Computed values

a LiSnS₂(10-10) slab (space group R-3m, rhombohedral) (5.4 Å film) was studied in GGA-PBEsol (remark: doubtful), where its work function equals 4.84 eV.

Within AM05, an Ag₃Te(0001) slab (space group P6₃/mmc, hexagonal) (9.5 Å film) is found to have a work function of 4.15 eV.